(010) VCr surface (Cmmm), 10.4 Å film by mBEEF => near-Fermi-level density of states (DOS, window half-width ≈ 0.2 eV) 0.948 states/eV per atom
B2 TiRu (Pm-3m), manganese dopant on a titanium site (Mn_Ti), 25% Mn by DFT (LDA) => near-Fermi-level density of states (DOS, window half-width ≈ 0.4 eV) 0.493 states/eV per atom, spin polarization near the Fermi level 38.31 %, total magnetization of the cell 3.242 Bohr magnetons, maximum site-projected spin moment 2.895 Bohr magnetons
In4P2AsSb (P-4m2) by vdW-DF-cx => calculated occupied-unoccupied gap 0.000 eV
α-TiCr2, copper dopant on a chromium site (Cu_Cr), 1 in 16 by r2SCAN+rVV10 => substitutional energy 0.74 eV
ZrTe (P-6m2), selenium dopant on a tellurium site (Se_Te), 1 in 18 by HSE12 => near-Fermi-level density of states (DOS, window half-width ≈ 0.4 eV) 0.119 states/eV per atom
B4 MgSe, tellurium dopant on a selenium site (Te_Se), 1 in 18 by DFT-r2SCAN => lattice constant a 4.235 Å, unit cell dimension c 6.840 Å, average nearest-neighbor distance at the 4-coordinate dopant site 2.745 Å, relative change in mean atomic volume 1.437 %
rocksalt GdBi by SOGGA => total magnetic moment per atom 3.49 Bohr magnetons per atom
(11-20) V2AlN surface (R-3m), 7.1 Å film by DFT-r2SCAN => nearest-neighbor distance averaged over all atoms 2.121 Å, separation of the film's two opposite outermost atomic planes 6.037 Å, minimum interatomic distance 1.853 Å
PbZnTe2 (P3m1), sheet, 1 layer by evGW0@r2SCAN => calculated minimum direct band gap 2.893 eV
(100) Cd4SnSe5 surface (I4/mmm), 6.0 Å film by DFT-r2SCAN => work function Φ 4.60 eV
NbCo3 (R-3m) by SevenNet-l3i5 (machine-learned potential) => incompressibility 223 GPa
BiBr (P-1), tin dopant on a bismuth site (Sn_Bi) (site 3 of 4), 1 in 16 by MACE-MPA-0+D3(BJ) (machine-learned potential) => substitutional energy 0.40 eV
VTa2NbC4 (I-4m2), neutral niobium vacancy (Vac_Nb), 32-atom cell by DFT-r2SCAN => average outward breathing displacement of the defect's nearest neighbours -0.004 Å, maximum atomic displacement in the host lattice 0.186 Å
ordered PbS0.6Te0.4 (R-3m) by DFT-PBEsol => mean atomic volume 28.6 Å³ per atom
(110) CaMgLa2 surface (P4mm), 10.4 Å film by BEEF-vdW (remark: doubtful: it includes the strain energy of another functional's geometry) => γ_surf 0.72 J m⁻²
WTi2VC4 (R-3m), neutral V-on-W antisite, 32-atom cell by DFT-r2SCAN => average outward breathing displacement of the defect's nearest neighbours -0.030 Å, maximum atomic displacement in the host lattice 0.032 Å